| Compound | Space group | Functional | Result |
|---|---|---|---|
| Ta2V | I4/mmm, tetragonal | PBEsol | elastic constant C13 163.5 GPa; elastic constant C33 289.4 GPa; elastic constant C44 55.11 GPa; Poisson's ratio (Hill average) 0.371; longitudinal speed of sound in a polycrystal 4.442 km/s; transverse speed of sound in a polycrystal 2.011 km/s |
| ordered HfIn0.5Al0.5 | I-4m2, tetragonal | PBEsol | elastic constant C13 53.40 GPa; elastic constant C33 210.0 GPa; elastic constant C44 55.77 GPa; Drude plasma energy (mean over directions) 2.792 eV; Drude plasma energy (in the basal plane) 2.513 eV; Drude plasma energy (along c) 3.278 eV |
| CaScSe2 | P4/mmm, tetragonal | PBEsol | elastic constant C13 17.68 GPa; elastic constant C33 168.5 GPa; elastic constant C44 32.24 GPa; Drude plasma energy (mean over directions) 4.245 eV; Drude plasma energy (in the basal plane) 4.273 eV; Drude plasma energy (along c) 4.188 eV |
| TiPtGe | P-6m2, hexagonal | PBEsol | elastic constant C13 104.0 GPa; elastic constant C33 254.4 GPa; elastic constant C44 71.63 GPa; Drude plasma energy (mean over directions) 2.755 eV; Drude plasma energy (in the basal plane) 2.465 eV; Drude plasma energy (along c) 3.258 eV |